CdNi2TeO6 in R3 / r2SCAN+U (on a learned potential's structures, which DFT didn't relax again where its forces were small, with any size correction from that potential's own relaxations) (remark: here with no correction for the supercell's size) / V_O hopping barrier E_mig for the easiest percolating pathway: 1.86 eV
AlLa3O6 in Cmc2_1, No. 36, ion: O, by: vacancy, directions: 1 / r2SCAN (on a learned potential's structures, which DFT didn't relax again where its forces were small, with any size correction from that potential's own relaxations) / V_O hopping barrier E_mig for the easiest percolating pathway: 0.65 eV
Sc2O3 in R-3c, ion: O, by: vacancy, directions: 1 / r2SCAN (on a learned potential's structures, which DFT didn't relax again where its forces were small, with any size correction from that potential's own relaxations) / V_O hopping barrier E_mig for the easiest percolating pathway: 0.89 eV
inverse spinel Fe2NiO4 in Imma, No. 74 / r2SCAN+U (on a learned potential's structures, which DFT didn't relax again where its forces were small, with any size correction from that potential's own relaxations) (remark: here with no correction for the supercell's size) / V_O hopping barrier E_mig for the easiest percolating pathway: 0.94 eV